{"formula": "reaction Mo((CH3)3CN)2Cl2(g) + 1/2 CH3OH(g) → Mo(s) + 2 CH3C(CH3)NH(g) + C2H4(g) + 1/2 CO(g) + 2 HCl(g)", "xc": "ωB97M(2) with measured sublimation enthalpies", "remark": "the same calculation in ωB97M-V missed its lab check", "reaction enthalpy at 298 K [eV]": 3.11}
{"formula": "the reaction Ru(cod)(CO)3(g) + 19 H2O(g) → Ru(s) + 11 CO2(g) + 25 H2(g)", "case": "cod: 1,5-cyclooctadiene", "xc": "ωB97M-V with measured sublimation enthalpies", "remark": "this method missed its lab check", "reaction enthalpy at 298 K [eV]": 6.76}